Simulation summary

Formula, Symmetry, Case, Method, Remark, Result
gas-phase ion-pair formation e⁻ + PhNMe2 → C8H10N⁺ (SMILES [CH2]N(C)c1ccccc1) + H⁻ + e⁻, -, "parent molecule: N,N-dimethylaniline", ωB97M-V//ωB97X-D3(BJ), not checked against measurements, thermochemical threshold energy at 0 K 8.63 eV
reaction Ti(N(CH3)2)2(HCl)(NH)Cl* → Ti(N(CH3)2)2(NH)Cl* + HCl* on N/Ti-terminated TiN(100), -, -, r2SCAN+rVV10//rev-vdW-DF2, "the same calculation in rev-vdW-DF2 missed its lab check; freeing the products takes more than this barrier; only an estimate, as no saddle converged; a reactant or product has no intact minimum", activation barrier from the adsorbed reactant 0.25 eV
Cl_O defect in a-In-Ga-Zn-O with a cation ratio of In:Ga:Zn = 4:2:3, -, "Fermi level at the CB minimum, reservoirs ½Cl₂ and ½O₂", HSE06 (relaxed in HSE06), "a learned potential made the glass; not checked against measurements; some of its traps are shallow in r2SCAN, and may ionise in a larger cell", standard deviation over sites of the formation energy (charge -1) 0.68 eV
the reactant complex of the gas-phase ligand exchange AlCl3 + Al(N(CH3)2)3 → Al(N(CH3)2)Cl2 + Al(N(CH3)2)2Cl, -, singlet, ωB97X-D3(BJ), -, Al-Cl distance (bond that the reaction breaks) 2.12 Å; Al-Cl Mayer bond order (bond that the reaction breaks) 1.04; Al-N distance (bond that the reaction breaks) 1.81 Å; Al-N Mayer bond order (bond that the reaction breaks) 0.98; Al-N distance (bond that the reaction forms) 3.33 Å; Al-N Mayer bond order (bond that the reaction forms) 0.04
wurtzite GaN, "P6₃mc, #186", "Ga-on-N antisite defect (GaN), charge +3, spin 1/2, about Cs symmetry, nucleus: N with 4 Ga at 1.85 to 1.97 Å, 3.49 Å from the atom with the most spin, mean of 2 alike", r2SCAN on HSE06 geometries, this charge is never the stable one; in a test radical the isotropic part was over 25% off the all-electron value, isotropic ¹⁴N hyperfine coupling a 7.47 MHz; axial ¹⁴N hyperfine coupling b (A∥ = a + 2b) 1.67 MHz
CHNH(a) → CNH(a) + H(a) on the Si-terminated (110) face of Mo₅Si₃, -, -, rev-vdW-DF2, "the barrier may be too low, as DFT didn't follow the whole path; a much lower path may exist", C-H distance in the transition state (breaking bond) 1.84 Å; magnitude of the transition state's imaginary frequency (rigid slab) 110 cm-1; net Bader charge on the adsorbate in the transition state -0.52 e; zero-point correction to the forward barrier -0.20 eV
non-crystalline SiO₂ with 4.1 surface OH groups per square nanometer, -, "reaction [C2H3O2]* + Hf(NMe2)4 → NMe2* + [C2H3O2]Hf(NMe2)3 (Hf(NMe2)4 = tetrakis(dimethylamido)hafnium) at a full inhibitor layer of acetic acid (bound by AcOH + OH* → C2H3O2* + H2O; 3.4 per nm²), 1.45 nm² slab cell, gas phase at 10 Pa", transition-state theory on ωB97M-V//r2SCAN+rVV10, "not checked against measurements; from a constrained structure, not a true saddle; one patch of a glass that a learned potential made; the slab has a lower form; with estimated vibrations", Arrhenius activation energy of the reaction from the adsorbed state (250 °C) 0.04 eV; log10 of the rate constant of the reaction from the adsorbed state in s⁻¹ (250 °C) 12.7; log10 of the reverse rate constant in s⁻¹ (250 °C) 5.5; log10 of the reaction probability per collision (250 °C) -0.1
single Cu adatom at an A-type step on Cu(111) with Al in every other edge site, -, -, GGA-PBEsol, the same calculation in r2SCAN+rVV10 missed its lab check on barriers; the added element's arrangement is assumed, "hopping barrier on the upper terrace 0.056 eV; hopping barrier along the step's foot 0.387 eV; barrier for descending the step by a hop, from its upper edge 0.442 eV; Ehrlich-Schwoebel barrier by a hop (descent saddle less terrace saddle) 0.333 eV; barrier for descending the step by exchange, from its upper edge 0.269 eV; Ehrlich-Schwoebel barrier by exchange (descent saddle less terrace saddle) 0.160 eV"